Calculated properties

DFT (r2SCAN) gives N replacing O in hafnium zirconate [Pc] (on the O sublattice with 2 Hf and 1 Zr neighbours, average bond length 2.11 Å, total magnetization 0 μB for q = +1 and 1 μB for q = 0) (remark: a lower electronic state was found; one charge is never the lowest (negative U); one vibration describes it poorly; such values missed their lab check) a Huang–Rhys factor in charge state +1, starting from the geometry of charge state 0 of 28, an effective phonon energy ħΩ in charge state +1, along the +1/0 configuration coordinate of 52 meV and an effective phonon energy ħΩ in charge state 0, along the +1/0 configuration coordinate of 36 meV.
DFT (r2SCAN) gives the C–vacancy complex (C_{Si}–V_{O}) in alpha-quartz silicon(IV) oxide (total magnetic moment 0 μB for q = -2 and 1 μB for q = -3, metastable configuration at q = -2) (remark: it has rearranged away from the named sites; an unsure charge correction; one vibration describes it poorly; from an extrapolated curve; such values missed their lab check) a Huang–Rhys factor in charge state -3, starting from the geometry of charge state -2 of 160.
hybrid DFT (HSE06) gives S replacing O in beta-gallium sesquioxide [C2/m] (O site with Ga coordination number 3 and average bond distance 1.91 Å, supercell moment 0 μB for charge +4, 1 μB for charge +3, metastable atomic arrangement for charge +4) (remark: it has rearranged away from the named sites; the same atoms are lower as another defect; a lower electronic state was found; one charge is never the lowest (negative U); one vibration describes it poorly; such values missed their lab check) a Huang–Rhys factor in charge state +4, starting from the geometry of charge state +3 of 45, an effective phonon energy ħΩ in charge state +4, along the +4/+3 configuration coordinate of 67 meV and an effective phonon energy ħΩ in charge state +3, along the +4/+3 configuration coordinate of 29 meV.
hybrid DFT (HSE06) predicts that the Ti–H complex (Ti_{Hf}–H_{i}) in m-hafnium(IV) oxide (total magnetic moment 1 μB for q = 0 and 0 μB for q = -1, metastable configuration at q = 0) (remark: one charge is never the lowest (negative U); a lower electronic state was found; one vibration describes it poorly; such values missed their lab check) has a Huang–Rhys factor in charge state 0, starting from the geometry of charge state -1 of 35, an effective phonon energy ħΩ in charge state 0, along the 0/-1 configuration coordinate of 94 meV, a Huang–Rhys factor in charge state -1, starting from the geometry of charge state 0 of 31 and an effective phonon energy ħΩ in charge state -1, along the 0/-1 configuration coordinate of 76 meV.
HISS predicts that Sb replacing Zn in zinc telluride (total spin moment of 0 μB in the +1 charge state and 1 μB in the 0 charge state) (remark: one vibration describes it poorly; such values missed their lab check) has a Huang–Rhys factor in charge state +1, starting from the geometry of charge state 0 of 73, an effective phonon energy ħΩ in charge state +1, along the +1/0 configuration coordinate of 10 meV, a Huang–Rhys factor in charge state 0, starting from the geometry of charge state +1 of 110, an effective phonon energy ħΩ in charge state 0, along the +1/0 configuration coordinate of 7 meV, an emission bandwidth at 0 K for electron capture by a center of charge +1 of 0.20 eV and a FWHM at 0 K of the luminescence from hole capture by a centre of charge 0 of 0.11 eV.
HISS predicts that Cl replacing As in gallium monoarsenide (total spin moment of 1 μB in the +1 charge state and 0 μB in the 0 charge state) (remark: one charge is never the lowest (negative U); one vibration describes it poorly; from an extrapolated curve; such values missed their lab check) has a Huang–Rhys factor in charge state +1, starting from the geometry of charge state 0 of 120.
DD-r²SCAN predicts that the F–Sc complex (F_{N}–Sc_{Ga}) in gallium mononitride (total spin moment of 0 μB in the +2 charge state and 1 μB in the +1 charge state) (remark: one charge is never the lowest (negative U); one vibration describes it poorly; such values missed their lab check) has a Huang–Rhys factor in charge state +2, starting from the geometry of charge state +1 of 49, an effective phonon energy ħΩ in charge state +2, along the +2/+1 configuration coordinate of 30 meV, an effective phonon energy ħΩ in charge state +1, along the +2/+1 configuration coordinate of 31 meV and a FWHM at 0 K of the luminescence from hole capture by a centre of charge +1 of 0.49 eV.